First-principles data

When a Re-on-Zn substitution (Re_Zn) in chalcopyrite zinc germanium diarsenide (1 in 8) is calculated with HSE06 (remark: doubtful: it includes the strain energy of another functional's geometry), the substitution energy E_sub is 3.06 eV.

When an In-on-Al substitution (In_Al) in cubic UNi4Al (F-43m) (1 in 4) is calculated with MS1 (remark: doubtful: the run may have ended in a false, metastable or unconverged electronic or spin state), the substitution energy E_sub is 0.83 eV.

We ran vdW-DF on Ag substituting for Mg (next to 4 Mg and 12 Zn) in Mg3IrZn8 (P3m1) (1 in 9) (remark: doubtful: it includes the strain energy of another functional's geometry) and found that its substitution energy E_sub is 0.10 eV.

When a Re-on-Si substitution (Re_Si) in A15 trimolybdenum silicide (Pm-3n) (1 in 8) is calculated with r2SCAN+SOC, the substitution energy E_sub is 2.17 eV.

We ran HSE06 on an As-on-Ag substitution (As_Ag) in rhombohedral AISe (R-3m) (1 in 13) (remark: doubtful: it includes the strain energy of another functional's geometry) and found that its substitution energy E_sub is 0.79 eV.

We ran r2SCAN+rVV10 on Sb substituting for Co in Co2AlSi2 (P-3m1) (1 in 12) and found that its substitution energy E_sub is 5.13 eV.

When Bi substituting for Ta in a sheet of Hf2TaSSe5 (1 in 5) is calculated with r2SCAN (remark: doubtful), the substitution energy E_sub is 1.60 eV.

When a Sn-on-Zn substitution (Sn_Zn) in orthorhombic Ca5Zn2Al (Fmmm) (1 in 8) is calculated with SevenNet-l3i5 (machine-learned potential), the substitution energy E_sub is -1.10 eV.

We ran vdW-DF-C09 on a Zn-on-Cu substitution (Zn_Cu) (site 2 of 3) in tetragonal Pd4AuCu3 (P4/mmm) (1 in 12) (remark: doubtful: it includes the strain energy of another functional's geometry) and found that its substitution energy E_sub is -1.15 eV.

When P substituting for N in ZrTiN (Pmmn) (1 in 8) is calculated with PBEsol, the substitution energy E_sub is 2.73 eV.

We ran MACE-MPA-0 (machine-learned potential) on an Al-on-Sb substitution (Al_Sb) in rhombohedral SnSb3 (R-3m) (1 in 24) and found that its substitution energy E_sub is 0.49 eV.

When an Ag-on-Cd substitution (Ag_Cd) in rock-salt cadmium(II) selenide (1 in 16) is calculated with PET-OMat-S (machine-learned potential), the substitution energy E_sub is 1.10 eV.

When an O-on-N substitution (O_N) in tetragonal LaRh2B2N (I4/mmm) (1 in 5) is calculated with PBEsol, the substitution energy E_sub is -1.59 eV.

When a Ti-on-Hf substitution (Ti_Hf) (site 1 of 3) in tetragonal Hf5RuZn4 (P4/mmm) (1 in 20) is calculated with PBEsol, the substitution energy E_sub is 0.04 eV.

When a Cl-on-Se substitution (Cl_Se) (site 4 of 8) in triclinic Hf2ZrTiSe8 (P1) (1 in 16) is calculated with HSE06+D3(BJ), the substitution energy E_sub is -0.41 eV.

We ran BEEF-vdW on Fe substituting for V in Li3VOF5 (P1) (1 in 4) (remark: doubtful: it includes the strain energy of another functional's geometry) and found that its substitution energy E_sub is 4.51 eV.

We ran r2SCAN+SOC on a Zn-on-In substitution (Zn_In) (site 4 of 4) in trigonal AuAgIn (P3m1) (1 in 16) (remark: doubtful: it includes the strain energy of another functional's geometry) and found that its substitution energy E_sub is 0.03 eV.

When a P-on-S substitution (P_S) (site 1 of 3) in monoclinic PdNb2S6 (C2/m) (1 in 18) is calculated with rVV10, the substitution energy E_sub is 1.59 eV.

We ran PBEsol on Hf substituting for Al in ScAlO3 perovskite (Pnma) (1 in 8) and found that its substitution energy E_sub is 1.89 eV.

We ran r2SCAN+rVV10 on a Cr-on-Sn substitution (Cr_Sn) in atokite (Pd3Sn) (1 in 8) and found that its substitution energy E_sub is 1.77 eV.

We ran mBEEF on a Zr-on-Cu substitution (Zr_Cu) in tetragonal copper indium ditelluride (I-42d) (1 in 8) (remark: doubtful: it includes the strain energy of another functional's geometry) and found that its substitution energy E_sub is 0.58 eV.

We ran HSE06 on Mn substituting for Mo (site 3 of 3) in Mo3Rh5 (Amm2) (1 in 12) and found that its substitution energy E_sub is 0.12 eV.

We ran MACE-MPA-0 (machine-learned potential) on a Mn-on-Rh substitution (Mn_Rh) in cubic RhPd7 (Fm-3m) (1 in 4) and found that its substitution energy E_sub is -1.13 eV.

We ran MACE-MPA-0 (machine-learned potential) on Ge substituting for Ga (site 2 of 2) in In3GaO6 (R-3) (1 in 4) and found that its substitution energy E_sub is 0.66 eV.